First-principles data

[r2SCAN] tetragonal Ba2PdAu3Ga4 in P-4m2, #115, V_Ba×, 30-atom cell, from the pure elements: formation energy = 3.4 eV
[TM] monoclinic Sn2Ge4SeTe5 in Pm, #6, Sn_Ge× (next to 1 Se and 5 Te), 24-atom cell, from the pure elements (remark: doubtful: it includes the strain energy of another functional's geometry): formation energy = -0.5 eV
[r2SCAN+SOC] tetragonal Y2SiS in I4_1/amd, #141, V_S×, 32-atom cell, from the pure elements (remark: doubtful: it includes the strain energy of another functional's geometry): formation energy = 5.2 eV
[PBEsol] cubic Mg2NbIr in F-43m, #216, Mg_Nb×, 64-atom cell, from the pure elements: formation energy = 0.7 eV
[PET-OMAD-S (machine-learned potential)] monoclinic PdAu2Sn2 in C2/c, #15, V_Au×, 30-atom cell, from the pure elements: formation energy = 0.4 eV
[PBEsol] triclinic Sr2ZnGeN in P-1, #2, V_Zn×, 30-atom cell, from the pure elements: formation energy = -0.2 eV
[SevenNet-l3i5 (machine-learned potential)] monoclinic HfGe2SiO8 in C2/m, #12, Hf_Ge×, 24-atom cell, from the pure elements: formation energy = -5.0 eV
[vdW-DF2] rhombohedral Mn2InTaO6 in R3, #146, Ta_In×, 40-atom cell, from the pure elements (remark: doubtful: it includes the strain energy of another functional's geometry): formation energy = -2.0 eV
[PET-MAD-S 1.6 (machine-learned potential)] Y3PdZn3Si2 in P31m, neutral Pd interstitial, 27-atom cell, from the pure elements: formation energy = 1.4 eV
[LDA] orthorhombic La5SnGe2 in Fmmm, #69, V_Ge×, 32-atom cell, from the pure elements (remark: doubtful: it includes the strain energy of another functional's geometry): formation energy = 2.8 eV
[SevenNet-l3i5 (machine-learned potential)] orthorhombic Ti5Ta2Pd in Fmm2, #42, V_Ti× (site 1 of 3), 32-atom cell, from the pure elements (remark: doubtful): formation energy = 1.1 eV
[PBEsol] monoclinic lutetium titanate in C2/m, #12, V_Ti×, 33-atom cell, from the pure elements: formation energy = 16.4 eV
[AM05] trigonal TiTaGe in P31m, #157, V_Ta×, 27-atom cell, from the pure elements (remark: doubtful: it includes the strain energy of another functional's geometry): formation energy = 2.4 eV
[PBEsol] orthorhombic Ta6W5Ru in Immm, #71, Ru_W× (site 3 of 3), 24-atom cell, from the pure elements (remark: doubtful: it relaxed to a cell whose proportions differ from the given one's by over 8%): formation energy = -0.7 eV
[HSE06] tetragonal BaPd4Bi2 in P4_2/mnm, #136, V_Bi×, 28-atom cell, from the pure elements (remark: doubtful: it includes the strain energy of another functional's geometry): formation energy = 1.4 eV
[LDA] tetragonal SrRh2SiGe in I4mm, #107, V_Rh×, 25-atom cell, from the pure elements (remark: doubtful: it includes the strain energy of another functional's geometry): formation energy = 2.4 eV